B1 AmP; HISS; density of states within about 0.2 eV of the Fermi level: 0.689 states/eV per atom; spin polarisation near the Fermi level: 98.41 %; largest spin moment on one atom: 6.011 μB
Y4Au3Zn (space group P4/mmm, tetragonal), (1 1 0) surface, d_slab = 7.5 Å; PBEsol; surface energy: 1.16 J/m2
Ni3Fe (space group P6_3/mmc, hexagonal), (0001) surface, d_slab = 8.0 Å; PBEsol; net moment: 1.15 μB/atom
YRhPdIn (space group F-43m, cubic); PBEsol; energy of formation: -0.74 eV/atom
fluorite-type PtAl2 (space group Fm-3m, cubic), As substitutional on Pt (As(Pt)), substitution level 1/16; PBEsol (remark: doubtful); substitution energy: 1.41 eV
In4AlAs5 (space group I-4), (100) surface, 14.2 Å film; HSE06; theoretical smallest direct gap: 1.483 eV
Co3Cu5 (space group Fmmm, orthorhombic); EAM (force field); volume: 11.5 Å³/atom
Pt2Cu3Al2 (space group R3m), (11-20) surface, 6.9 Å film; LDA; work function: 4.66 eV
Ti4InGeN2 (space group P-6m2, hexagonal), O substitutional on N (O(N)), substitution level 1/8; r2SCAN; substitution energy: -0.91 eV
BaAlBO3F2 (space group P-62c, hexagonal), As substitutional on O (As(O)), substitution level 1/18; r²SCAN+D3(BJ)-ATM; net spin moment of the cell: 1 μB; largest spin moment on one atom: 0.259 μB
Ba2Cd2Sb3 (space group C2/m, monoclinic), neutral vacant Cd site (Va(Cd)) (site 2 of 2), supercell size: 28 atoms, reference: pure elements; PET-OMat-S (machine-learned potential); defect formation energy: 1.26 eV
TiTaNbIr (space group F-43m, cubic), (1 1 0) surface, d_slab = 11.2 Å; HSE06; work function: 4.49 eV